Substitutional vanadium on the boron site in Al7BN8 (space group Cm) (alloy with an ordered atomic arrangement) was studied in r²SCAN, where its local magnetic moment on the V atom in charge state -1, within its PAW sphere equals 2.42 Bohr magnetons.